clean Al(111) + 3.6 F/nm², recoil ejection of AlF from the surface, kick along the outward normal to the group AlF as a whole with ligands that it shared with its neighbours, which has 8 Al-Al and 1 F-Al bonds to the surface and whose Al lies 3.72 Å below the highest atom, 0.83 nm² cell at 0 K, one trajectory after a recoil of 4.942 eV / r2SCAN molecular dynamics / rise of the AlF (at 155.97 fs) 3.51 Å / rise of the AlF (at 208.27 fs) 4.01 Å